DFT results

crystal & space group & case & functional & remark & ⁴⁵Sc hyperfine tensor eigenvalue closest to zero [MHz] & scandium-45 principal hyperfine parameter of second-largest magnitude [MHz] & eigenvalue of the hyperfine matrix A(⁴⁵Sc) with the largest absolute value [MHz] & core spin-polarisation part of the isotropic HFCC of scandium-45 [MHz] \\
\hline
monoclinic ZrO2 & P21/c & N on O's site next to Sc on Zr's site, charge +1, spin 1/2, on the O site with 3 Zr at a mean 2.09 Å, about C1 symmetry, nucleus: Sc with 6 O at 2.06 to 2.27 Å and 1 N at 2.13 Å, part of the defect, 2.13 Å from the atom with the most spin & HSE06 & transition-metal guests' couplings missed their lab check & -4.15 & -7.08 & -8.97 & 1.23 \\
rutile tin dioxide & #136 & scandium-on-tin substitution, charge 0, spin 1/2, about Cs symmetry, nucleus: Sc with 6 O at 2.02 to 2.26 Å, part of the defect, 2.26 Å from the atom with the most spin & HSE06 & transition-metal guests' couplings missed their lab check & -10.1 & -10.7 & -11.1 & 1.15 \\